compound & case & theory & remark & log10 of the rate constant of the reaction from the adsorbed state in s⁻¹ (250 °C) \\
\hline
a-SiO2 (4.1 OH/nm²) & reaction [C2H3O2]* + Zr(NMe2)4 → NMe2* + [C2H3O2]Zr(NMe2)3 (Zr(NMe2)4 = tetrakis(dimethylamido)zirconium) at a full inhibitor layer of acetic acid (bound by AcOH + OH* → C2H3O2* + H2O; 3.4 per nm²), less one molecule per cell,, 1.45 nm² surface unit cell, gas-phase pressure of 10 Pa & transition-state theory on ωB97M-V//r²SCAN+rVV10 & not checked against measurements; an unconfirmed saddle; one patch of a glass that a learned potential made; the slab has a lower form; with estimated vibrations & 11.4 \\